Computed values

compound & system & functional & remark & unpaired-electron count n$_{unp}$ at a net charge of +3 & unpaired-electron count n$_{unp}$ at a net charge of +2 & unpaired-electron count n$_{unp}$ at a net charge of +1 & unpaired-electron count n$_{unp}$ at a net charge of -1 & m$_{loc}$(Cu), q = +2, PAW-sphere projection [μB] \\
\hline
trigonal YOF & Cu$_{\mathrm{i}}$ center & DFT (r2SCAN) & the spin is unsure; a lower state may be missing & 0.0 & 1 & 0.0 & 0.0 & 0.63 \\